DFT results

With PBE-D3(BJ), we obtain for STF-framework SiO2 at a temperature of 336 K and a pressure of 8 bar a relative energy (quartz form = 0) of 10.8 kJ/mol per T.
With PBE-D3(BJ), we obtain for LAU-type SiGeO4 (226 K, 3 bar) a relative energy (quartz form = 0) of 17.8 kJ/mol per T.